## gaseous Ni(tmeda)(C2H5)Cl, tmeda: tetramethylethylenediamine
ωB97X-D3(BJ) results
remark: a ground state's spin is unsure
electric dipole moment: 7.34 D

## gaseous Fe(C5H4Cl)2 (C5H4Cl has SMILES Clc1cc[cH-]c1), from the crystal with space group C2/c, 2 formula units per primitive cell
rev-vdW-DF2 results
electric dipole moment: 2.54 D
lowest harmonic vibrational frequency: 23 1/cm
average iron–carbon bond length: 2.030 Å

## gaseous Ir(CH2CHCHCH2)I
ωB97X-D3(BJ) results
electric dipole moment: 4.28 D

## Hf + Hg system (two neutral atoms in free space), lowest electronic state found, positive if the Hg end is positive
scalar-relativistic r2SCAN results
dipole moment at R = 0.45 Å: -2.49 D
dipole moment at R = 0.5 Å: -3.13 D
dipole moment at R = 0.6 Å: -3.87 D
dipole moment at R = 0.7 Å: -4.91 D
dipole moment at R = 0.8 Å: -5.10 D
dipole moment at R = 0.9 Å: -2.03 D

## gaseous MoO(CH3)2Cl2
ωB97X-D3(BJ) results
electric dipole moment: 2.00 D

## gaseous Mo(CH3O)I3
ωB97X-D3(BJ) results
electric dipole moment: 3.10 D

## gaseous Ru(Si(OH)3)(C2H5)(CO)2
ωB97X-V results
electric dipole moment: 2.75 D

## gaseous Cr(C15H22)(CO)3 (C15H22 has SMILES Cc1ccc2c(c1)C(C)(C)CCCC2C), from the crystal with space group P212121, 4 formula units per primitive cell
rev-vdW-DF2 results
electric dipole moment: 6.78 D
average chromium–carbon bond length: 2.087 Å

## gaseous SiHI2OH
ωB97X-D3(BJ) results
electric dipole moment: 0.93 D

## gaseous Ti2(C8H13O3)2(OiPr)6 (C8H13O3 has SMILES CC([O-])=CC(=O)OC(C)(C)C), from the crystal with space group P-1, 2 formula units per primitive cell, hypothetical packing copied from the Zr analogue
rev-vdW-DF2 results
electric dipole moment: 0.70 D
average titanium–oxygen bond length: 1.984 Å
⟨d(Ti–Ti)⟩ for bridged pairs: 3.215 Å

## gaseous GeHF3
ωB97X-D3(BJ) results
electric dipole moment: 2.47 D

## gaseous Ru(CH3)Cl(CO)2
ωB97X-D3(BJ) results
electric dipole moment: 2.60 D

## gaseous CoH(CH3)Cl2
ωB97X-D3(BJ) results
remark: spin-contaminated; a species has a lower, rearranged form
electric dipole moment: 2.34 D

## gaseous Ni(CH2CHCH2)(CH3CH2O)
ωB97X-D3(BJ) results
electric dipole moment: 2.72 D

## gaseous Al(C13H30N3S)(Me)2 (C13H30N3S has SMILES CC(C)(C)N=S(C)(=NC(C)(C)C)[N-]C(C)(C)C), from the crystal with space group P21/c, 8 formula units per primitive cell, an ordered model of a disordered crystal
rev-vdW-DF2 results
electric dipole moment: 2.67 D
average aluminum–nitrogen bond length: 1.932 Å
average aluminum–carbon bond length: 1.978 Å

## gaseous TaH3F2
ωB97X-D3(BJ) results
electric dipole moment: 1.31 D

## gaseous Mo(HCOO)CpCl2
ωB97X-D3(BJ) results
electric dipole moment: 6.21 D

## gaseous Se(tBu)2, name: bis(tert-butyl)selenium
ωB97M-V without VV10//ωB97X-D3(BJ) results
electric dipole moment: 1.42 D